amorphous In-Ga-Zn-O (In:Ga:Zn = 2:3:1), Ga atom (bonded to 5 O; 2.87 Å from the defect) at an O vacancy holding two H (charge +2; as one H on metal and a hydroxyl; the missing O was bonded to 1 In and 2 Ga; nearest metals Ga at 2.0 Å, In at 2.0 Å, Ga at 2.5 Å, Zn at 3.5 Å and Ga at 3.5 Å)
functional: LAK on r2SCAN geometries
remark: such values missed their lab check; a learned potential made the glass
C_Q(⁷¹Ga): -24.4 MHz

an isolated pair of neutral P and Sn atoms, lowest electronic state found, relative to the separate atoms
functional: scalar-relativistic MP2
remark: not checked against measurements
V(r = 1.2 Å): 50.42 eV
V(r = 1.3 Å): 33.19 eV
V(r = 1.4 Å): 21.30 eV
V(r = 1.5 Å): 13.00 eV
V(r = 1.6 Å): 7.233 eV
V(r = 1.8 Å): 0.717 eV

gas-phase reaction TaCl4(OiPr) → TaHCl4 + Me2CO
functional: transition-state theory on r2SCAN-D4//PBE0-D3(BJ)
remark: not checked against measurements; the saddle lies below the separated products; a structure keeps a stray imaginary mode
log10 of the high-pressure-limit unimolecular rate constant k∞ in s⁻¹ at 200 °C: -5.0
log10 of the high-pressure-limit unimolecular rate constant k∞ in s⁻¹ at 300 °C: -1.8
log10 of the high-pressure-limit unimolecular rate constant k∞ in s⁻¹ at 400 °C: 0.4

beta-Ga2O3, Ni on the Ga site, Ga site type: 6 × O at mean 2.00 Å, spin polarization 1 μB at q = 0 and 2 μB at q = -1
functional: DD-r2SCAN
remark: such values missed their lab check
0 K emission peak width (FWHM) for capture of a CBM electron by the 0 charge state: 0.63 eV

fcc Cu(110) after random deposition of 8.3 F atoms per nm² and a subsequent anneal, average of 2 samples, 108 Å² surface supercell
functional: LAK + Boltzmann transport
remark: the same calculation in r2SCAN missed its lab check
surface diffuseness 1 − p (0 = fully specular): 0.375
Δρ·d per surface, thick-film limit, averaged over current directions: 4.94 μΩ cm nm
excess resistivity × film thickness per surface, thick-film limit, for current flow along [1-10]: 5.12 μΩ cm nm
excess resistivity × film thickness per surface, thick-film limit, for current flow along [001]: 4.76 μΩ cm nm

reaction Mo(Cp)* → Mo* + (Cp)* on Mo(110) precovered with 10.7 O per nm², 1.12 nm² of surface per periodic cell
functional: harmonic transition-state theory on rev-vdW-DF2
remark: this method missed its lab check on clean surfaces' barriers; the layer has a lower arrangement that the search missed; the saddle has no imaginary mode on a rigid slab; the layer rearranges into a higher form than its reference, and a lower one may exist; DFT didn't follow the whole path
decadic logarithm of the forward rate coefficient in s⁻¹ at 200 °C: -16.8
decadic logarithm of the forward rate coefficient in s⁻¹ at 300 °C: -11.8
decadic logarithm of the forward rate coefficient in s⁻¹ at 400 °C: -8.3

hexagonal B2Ta (P6/mmm, no. 191), interstitial Al
functional: r2SCAN meta-GGA
remark: not checked against measurements; the ideal crystal is unstable in this method; it pushes an atom of B off its site
solution energy of Al relative to bulk Al: 8.11 eV

RuSb (Pnma)
functional: PBEsol + Boltzmann transport
remark: the same calculation in r2SCAN missed its lab check; the mean free path is too short for Boltzmann transport to be reliable
phonon-limited electrical resistivity along a at 295 K: 109 uOhm cm
phonon-limited electrical resistivity along b at 295 K: 34.4 uOhm cm
c-axis phonon-limited resistivity at 295 K: 76.1 uOhm cm
direction-averaged phonon-limited resistivity at 295 K: 58.4 uOhm cm